DFT results

MS0 gives monoclinic V2CaO6 (C2/m) (-1.5% uniaxial deformation along [010], cell otherwise fixed) a calculated direct gap E_g,dir of 3.306 eV.
As measured, Xe (solid, Fm-3m) has a band gap of 9.3 eV (55 K). DFT-PBEsol gives Xe (Fm-3m) a calculated direct gap E_g,dir of 6.167 eV.